Task: estimate the r2SCAN result for the CuGeSr (11-22) surface (space group P-6m2, No. 187).
Answer: surface energy 0.87 J/m²

Q: What does r2SCAN+U, with HSE06's ε∞ give for TlFeMo2O8 (space group Pnma)?
A: The largest principal refractive index is 2.02.